Computed values

Compound & Symmetry & Functional & Result \\
\hline
Na2BeH4 & P21/m & r2SCAN meta-GGA & ΔE_f -0.3 eV per atom \\
PtCuAl2 & Fm-3m & r2SCAN meta-GGA & magnetic moment per atom 0.0 μB/atom \\
CsAu2F7 & Cc & at 0 K, LDA & largest component of the clamped Pockels tensor 4.15 pm/V; largest n³r at constant strain 17.8 pm/V; max. n³r^S/ε (ε parallel to the field) 3.97 pm/V \\
RbSbP2S6 & P21 & r2SCAN meta-GGA & optical dielectric constant 5.57 \\